Calculations on the gas-phase reaction Nb(NMe2)5 + H2 → NbH(NMe2)4 + HNMe2 with transition-state theory on r2SCAN-D4//PBE0-D3(BJ) (remark: not checked against measurements) yield a lg(k′/s⁻¹) at 200 °C and 100 Pa coreactant partial pressure, pseudo-first-order of -5.6, a lg(k′/s⁻¹) at 300 °C and 100 Pa coreactant partial pressure, pseudo-first-order of -4.0 and a lg(k′/s⁻¹) at 400 °C and 100 Pa coreactant partial pressure, pseudo-first-order of -2.8.